Calculated properties

Formula & Symmetry & Case & Method & Remark & Result \\
\hline
Al substituting for Mo at the coincidence interface of tetragonal MoSi2(110) with Ta-terminated WC-type TaN(0001) & - & substituting on the most compressed Mo site, one solute atom per 0.71 nm², matched at 4:9 surface cells, rotated by 0.1°, TaN strained by 2.8% and 2.5% & r2SCAN & not checked against measurements; an idealized interface, with no sites tried inside the TaN & E$_{seg}$ relative to a substitutional site in bulk MoSi$_2$ (negative if bound) 0.13 eV \\
diamond-cubic Ge & Fd-3m & B on Ge's site next to interstitial Li, at the measured lattice, charge 0, C3v symmetry, local vibrational mode: the highest of 4, mainly a stretch of Ge-B & RPBE & may depend on the cell's size and k-points & mode frequency (harmonic) 580 cm-1 \\
RhAl & Pm$\bar{3}$m & dissolved Ge, rich limits set by the pure elements or spontaneous vacancies, ignoring other compounds & optB86b-vdW on r²SCAN geometries & the same calculation in r2SCAN missed its lab check; this route is in doubt & Q (V_Rh mechanism, equilibrium, Rh-rich, from the most stable site) 8.53 eV; equilibrium E$_a$ for Al-vacancy-assisted diffusion from the ground-state site, Rh-rich 1.71 eV; equilibrium E$_a$ for Rh-vacancy-assisted diffusion from the ground-state site, Al-rich 3.34 eV; Q (V_Al mechanism, equilibrium, Al-rich, from the most stable site) 3.44 eV \\
monoclinic As$_2$Te$_3$ & - & K replacing As (K$_\text{As}$), on the 4i site with 3 Te neighbours at a mean 2.67 Å & HSE06 & - & minimum K–Te interatomic distance in charge state 0 3.30 angstrom; displacement of K from the lattice site in charge state 0 0.65 angstrom; minimum K–As interatomic distance in charge state -2 3.20 angstrom; displacement of K from the lattice site in charge state -2 0.91 angstrom \\